We ran r2SCAN on RbNaO6 (space group C2/m) and found that its mean bond length between the Na site and its 14 nearest neighbours is 2.793 angstrom.